Task: estimate the r2SCAN result for orthorhombic W9VNbTa in Imm2.
Answer: volume 16 Å³ per atom

Task: estimate the TASK result for the tetragonal Ir2USi2 (100) surface in P4/nmm (8.1 Å film) (remark: not the ground state).
Answer: density of states within about 0.2 eV of the Fermi level 0.818 states/eV per atom, spin polarisation near the Fermi level 29.84 % and largest spin moment on one atom 2.367 μB

Task: estimate the SOGGA11 result for rhombohedral Bi2Au3Na2Rb in R-3m.
Answer: shear modulus (Hill average) 13.44 GPa, Young's modulus (Hill average) 33.56 GPa, elastic constant C11 39.96 GPa, elastic constant C12 16.57 GPa, elastic constant C13 14.35 GPa and elastic constant C33 31.62 GPa

Q: What does HSE06 give for the point defect Al_Ta^{0} in triclinic Al3Ru5Ta2 in P-1 (30-atom cell, from the pure elements) (remark: doubtful: it includes the strain energy of another functional's geometry)?
A: The defect formation energy is 0.4 eV.

Task: estimate the vdW-DF-cx result for the trigonal Al3Cu2Co (11-20) surface in P3m1 (8.2 Å film).
Answer: work function 4.0 eV

Q: What does GAM give for trigonal Ni2SnS3 in P-3m1 (remark: doubtful: it relaxed to a cell whose proportions differ from the given one's by over 8%)?
A: The volume is 21 Å³ per atom.

Task: estimate the MACE-MPA-0 (machine-learned potential) result for Ni substituting for Au in Y3Au2Al3 in P31m (1 in 6) (remark: doubtful: it relaxed to a cell whose proportions differ from the given one's by over 8%).
Answer: substitution energy 0.9 eV

Q: What does HSE12s give for hexagonal Hf6GeAs2 in P-62m?
A: The theoretical band gap is 0.0 eV.

Task: estimate the r2SCAN result for the tetragonal Zn2CoTi3 (101) surface in P4/mmm (11.5 Å film) (remark: doubtful).
Answer: net moment 0.3 μB per atom

Task: estimate the r2SCAN result for monoclinic SnGa2Y4Ge3 in Cm.
Answer: density 6.125 g/cm³, mean distance to the nearest neighbour 2.796 Å, lattice constant a 7.546 Å, lattice constant b 8.674 Å, lattice constant c 7.556 Å and β of the conventional cell 114.2 °

Q: What does PBEsol give for tetragonal Al2CuSc3 in P4/mmm?
A: The density of states within about 0.4 eV of the Fermi level is 0.696 states/eV per atom, the shear modulus (Hill average) is 46.14 GPa, the Young's modulus (Hill average) is 117.4 GPa, the elastic constant C11 is 128.2 GPa, the elastic constant C12 is 53.69 GPa and the elastic constant C13 is 76.22 GPa.

Q: What does PBEsol give for a thin (10-10)-oriented layer of In2La3Ge (about 9 Å thick (on the ordered crystal's own axes), with Ga for the outermost In)?
A: The work function is 2.9 eV.